{"compound": "fluorinated (-111) surface of monoclinic HfO2 with 18.3 F atoms per nm²", "system": "surface Hf atom (bonded to 4 F and 4 O; 2.2 Å below the adsorbate-free surface's top heavy atom) beside intact adsorbed ClF3, coverage 0.76 per nm²", "method": "r2SCAN+rVV10", "remark": "the surface is metastable, as it has a lower form; partly dissociated, with a bond stretched by over 18%; a bond of the surface opens", "d_min(Hf–F) [angstrom]": 1.88, "longest Hf–F bond length [angstrom]": 2.23, "d_min(Hf–O) [angstrom]": 2.09, "longest Hf–O bond length [angstrom]": 2.45}